1. beta-Ga2O3 in C2/m, monoclinic, substitutional B impurity at the Ga site (B_Ga), 1 × 10²⁰ neutral defects per cm³, boron relaxed away from the tetrahedral gallium site: r2SCAN + T-matrix and Boltzmann transport (remark: this method missed its lab check) mean phonon-defect scattering rate from the mass change alone (1.5 THz) 0.26 ns⁻¹, mean phonon-defect scattering rate from the mass change alone (2 THz) 0.90 ns⁻¹, mean phonon-defect scattering rate from the mass change alone (3 THz) 3.9 ns⁻¹, mean phonon-defect scattering rate from the mass change alone (4 THz) 16 ns⁻¹, mean phonon-defect scattering rate from the mass change alone (6 THz) 45 ns⁻¹
2. cubic Rh in Fm-3m, cubic, atomic O adsorbate on the (111)-oriented surface, O in a mid-terrace hcp site on unreconstructed vicinal (332), coordinated to 3 terrace Rh, close-packed B-type steps (triangular microfacet), terrace width 12.3 Å, one O per 8.0 Å of step: DFT-PBEsol (remark: not checked against measurements) energy relative to its best terrace site 0.05 eV
3. MoO2(CH3C(O)CHC(CH2)O)(acac) adsorbed on Mo(321), acac: acetylacetonate: rev-vdW-DF2 longest C-O bond length within the adsorbate 1.40 Å, C-H bond length within the adsorbate 1.15 Å
4. gaseous AuCl(PMe3), name: chloro(trimethylphosphine)gold: ωB97M-V//ωB97X-D3(BJ) Cl 3p share of the orbital emptied by vertical ionization 80 %, Au 5d share of the orbital emptied by vertical ionization 17 %, root-mean-square radius of the orbital emptied by vertical ionization 1.6 Å
5. CH3C(C)C(CH)O* → CH3C(C)CO* + CH* on Ru(0001): rev-vdW-DF2 (remark: this method missed its lab check) activation barrier from the adsorbed reactant 0.42 eV
6. B_Al–O_N pair at the 180° (10-10) domain wall in wurtzite AlN, inversion boundary IDB* with zigzag structure, defect charge state +1, located at (0.333, 0.667, 0) and (0.333, 0.667, -0.5) of the paraelectric parent cell, periodic wall area 93 Å² per defect, wall moved without bending: r2SCAN on r2SCAN+rVV10 geometries (remark: not checked against measurements; uncorrected for its images' field, which can attract the wall) barrier for the wall to step through the defect (easier direction) 2.073 eV, barrier for the wall to step through the defect (harder direction) 2.341 eV, highest overall climb for the wall to pass the defect (easier direction) 3.110 eV, highest overall climb for the wall to pass the defect (harder direction) 3.743 eV
7. SiF4 adsorbed on Si-terminated ZrSi2(021) (axes c < a < b): RPBE//rev-vdW-DF2 (remark: the same calculation in rev-vdW-DF2 missed its lab check) adsorption energy (negative if bound) 0.08 eV, formation energy (against HF(g), SiH4(g) and H2(g)) -4.55 eV
8. YF3 surface with (010) orientation, ligand transfer F* + Hhfac → hfac* + HF, which hands hfac to a top Y atom (originally bonded to 8 F), 1.66 nm² slab cell: r2SCAN+rVV10 O-Y distance at the transition state (a bond that the reaction forms) 2.30 Å, H-F distance at the transition state (a bond that the reaction forms) 0.97 Å, H-O distance at the transition state (a bond that the reaction breaks) 1.92 Å, F-Y distance at the transition state (a bond that the reaction breaks, shorter of two) 2.31 Å, F-Y distance at the transition state (a bond that the reaction breaks, longer of two) 3.35 Å, lower bound on the transition state's imaginary frequency 596 cm-1
9. P-doped Ge (Fd-3m, 3.4×10²⁰ cm⁻³, 0.781 at.% substitutional P), periodic dopants in charge state q = 0, undoped lattice parameters from r2SCAN, w/o SOC, CB edge taken as Ec(L): LAK on r2SCAN geometries (remark: not checked against measurements; the Fermi level is uncertain; the sampled k-points may miss some valleys) Fermi level above the conduction band edge 0.245 eV
10. bare TiN(100), reaction Mo(PhEt)2 → C16H19Mo* + H* (by C-H scission, on the surface's metal atoms; Mo(PhEt)2 = bis(ethylbenzene)molybdenum) at a full inhibitor layer of butanethiol (bound by BuSH → C4H9S* + ½ H2; 5.6 per nm²), less one molecule per cell,, 1.78 nm² cell, gas at 10 Pa: transition-state theory on optB88-vdW//r2SCAN+rVV10 (remark: not checked against measurements; a structure isn't fully relaxed; from a constrained structure, not a true saddle; its electronic state is in doubt; the final products' energy is unknown; the reference layer relaxed to a lower form; with estimated vibrations) log10 of the net rate per site in s⁻¹, ignoring competing reactions (150 °C) -31.4, log10 of the net rate per site in s⁻¹, ignoring competing reactions (250 °C) -25.7, log10 of the net rate per site in s⁻¹, ignoring competing reactions (350 °C) -21.9
11. amorphous SiO2 (4.1 OH/nm²), etch step (*O)3Si(OH) + HF(g) + NH3(g) → (*O)3SiF + H2O(g) + NH3(g) (HF replacing OH, with NH3 as the proton's relay), four-coordinate silicon site, initial bond distances to oxygen 1.60, 1.63, 1.64 and 1.64 Å, 1.45 nm² cell: rev-vdW-DF2//r2SCAN+rVV10 (remark: not checked against measurements; one patch of a glass that a learned potential made; one site of one small amorphous model; the surface is metastable, as it has a lower form) co-adsorption energy of both molecules before reaction (negative if bound) -1.82 eV, reaction energy (from the separated reactants to the separated products) -0.23 eV, reaction energy (from the separated reactants to the adsorbed products, before desorption) -1.03 eV, desorption energy of both gaseous products 0.81 eV
12. isolated neutral Sr–Sr diatomic system, state: lowest found, energy reference: free atoms: scalar-relativistic MP2 (remark: not checked against measurements) interaction energy (1 Å apart) 209.1 eV, interaction energy (1.1 Å apart) 144.7 eV, interaction energy (1.2 Å apart) 101.8 eV, interaction energy (1.3 Å apart) 71.66 eV, interaction energy (1.4 Å apart) 51.37 eV, interaction energy (1.5 Å apart) 37.52 eV
13. wurtzite AlN containing 4.17 at.% antimony relative to total cations, zero external stress, random alloy modelled by one Al46Sb2N48 SQS, no domain walls: DFT-PBEsol (remark: not checked against measurements) piezoelectric constant e33 1.13 C/m², piezoelectric constant e31 -0.50 C/m², piezoelectric constant e15 -0.21 C/m², piezoelectric constant e31,f of a clamped film -0.84 C/m²
14. formation of Al(N(CH3)2)* and C2H5* from Al(N(CH3)2)(C2H5)* on the Al3Ta(110) surface terminated by aluminum: harmonic transition-state theory on r2SCAN+rVV10//rev-vdW-DF2 (remark: the same calculation in rev-vdW-DF2 missed its lab check on barriers; the saddle has no imaginary mode on a rigid slab) log10 of the forward rate constant in s⁻¹ (200 °C) 2.3, log10 of the forward rate constant in s⁻¹ (300 °C) 4.4, log10 of the forward rate constant in s⁻¹ (400 °C) 5.8, log10 of the backward rate constant in s⁻¹ (300 °C, per site at unit coverages) 12.6
15. N interstitial at the coincidence-site-lattice interface between NiAl(110) and Ta-terminated TaN(0001) with the WC structure, one solute atom per 1.51 nm², with TaN strained 1.5% and -0.6% to fit a 13:20 surface-cell match at 16.1° rotation: RPBE (remark: the same calculation in r2SCAN missed its lab check; an idealized interface, with no sites tried inside the TaN; the conductor would break within itself first) Rice-Wang change in the work of separation per solute atom (negative if embrittling) (solute on the TaN fracture surface) -1.56 eV
16. h-BN-like GaN with 8.33% B substitution on the cation sublattice, layers constrained to be planar, epitaxial constraint: wurtzite-phase (0001), biaxial strain +1%, single quasirandom configuration, Ga44B4N48: r2SCAN+rVV10 effective coordination number of Ga 3.3, mean bond length of Ga 1.878 Å, effective coordination number of B 3.0, mean bond length of B 1.492 Å, effective coordination number of N 2.7, mean bond length of N 1.782 Å
17. otherwise clean silicon (001)-(2×1) surface, reaction CH(CH3)2* → H* + C3H6(g) (β-hydride elimination; the group's β H atom goes to a surface Si atom that is two bonds from its site) at the two atoms of one dimer (Si-CH(CH3)2 and Si-H), in-plane supercell area 2.36 nm²: r2SCAN+rVV10 zero-point correction to the activation barrier -0.19 eV
18. wurtzite AlN in P63mc, Mn on Al's site, charge +2, 2 unpaired electrons, no free-carrier scattering, averaged over directions: PBEsol (partly with r2SCAN force constants) + T-matrix and Boltzmann transport (remark: the same calculation in r2SCAN missed its lab check on dopants that give free carriers; the defect's scattering is probably a little low; leaves out scattering by the defect's spin or reorientation) lattice thermal conductivity at 300 K (1e17 defects/cm³) 312 W/(m K), lattice thermal conductivity at 300 K (1e18 defects/cm³) 309 W/(m K), lattice thermal conductivity at 300 K (1e19 defects/cm³) 280 W/(m K), lattice thermal conductivity at 300 K (1e20 defects/cm³) 172 W/(m K), lattice thermal conductivity at 300 K (1e21 defects/cm³) 67.5 W/(m K)
19. free-standing rutile (P42/mnm) TiO2(100) slab with 6 cation layers, (2×2) cell, NH-for-O substitution at a coverage of 3 per 54 Å² on each side: LDA on r2SCAN+rVV10 geometries (remark: not checked against measurements; sensitive to the arrangement of H) magnitude of the difference between its faces' vacuum levels 0.03 eV
20. wurtzite Al0.67Sc0.33N alloyed with Ca and Hf at 2.08% and 2.08% of the cation sites, respectively, fully relaxed Al30Sc16HfCaN48 supercell, one special quasi-random structure: r2SCAN+rVV10 volume per cation site 23.41 Å³, c/a ratio 1.520, mean internal parameter u 0.3973
21. amorphous InGaZnO4 with a low mass density of 5.24 g cm⁻³, O atom (bonded to 2 In and 1 Ga; to 2 In, 1 Ga and 1 Zn without the defect; 3.48 Å from the defect) at an O vacancy (charge 0; the missing O was bonded to 1 Ga and 2 Zn; nearest metals Zn at 1.4 Å, Zn at 1.6 Å, Ga at 1.6 Å, Zn at 3.5 Å and Ga at 3.6 Å): DFT (r2SCAN) (remark: such values missed their lab check; a learned potential made the glass) quadrupole coupling C_Q of ¹⁷O 3.19 MHz, field-gradient asymmetry η 0.34
22. decomposition SiF2* → SiF* + F* over Si-terminated PtSi(011), indexed with b < a < c: harmonic transition-state theory on RPBE//rev-vdW-DF2 log10 of the forward rate constant in s⁻¹ (200 °C) 3.6, log10 of the forward rate constant in s⁻¹ (300 °C) 5.2, log10 of the forward rate constant in s⁻¹ (400 °C) 6.3, log10 of the backward rate constant in s⁻¹ (300 °C, per site at unit coverages) 2.7, log10 of the reaction probability per collision from the gas (300 °C) -0.2
23. C_Si at the CoSi2(111)/Ti(0001) coincidence interface (Si-terminated CoSi2), interfacial solute density of one atom per 0.86 nm², 7:12 surface cells in coincidence at 10.9°, titanium layer strained by -2.2% and -2.2%: DFT-PBEsol (remark: the same calculation in r2SCAN missed its lab check; an idealized interface, with no sites tried inside the Ti; the partner has distorted; the fracture surfaces are metastable; the interface was relaxed in a higher electronic state; a lower, rearranged form isn't counted; the conductor would break within itself first) Rice-Wang change in the work of separation per solute atom (negative if embrittling) (solute on the Ti fracture surface) -0.12 eV
24. wurtzite AlN alloyed with Zn and Ge at 25% and 25% of the cation sites, respectively, zero external stress, random alloy modelled by one Al24Zn12Ge12N48 SQS, no domain walls: DFT (LDA) (remark: the same calculation in r2SCAN+rVV10 missed its lab check) piezoelectric constant d33 3.8 pm/V, piezoelectric constant d31 -1.9 pm/V, piezoelectric constant d15 -3.8 pm/V, piezoelectric constant d33,f of a clamped film (along c) 2.74 pm/V